{"formula": "AsF6Li", "sg": "R-3, No. 148", "case": "F_i defect", "xc": "r2SCAN with HSE06 band edges", "emission linewidth at room temperature for hole capture by the -1 charge state [eV]": 0.89}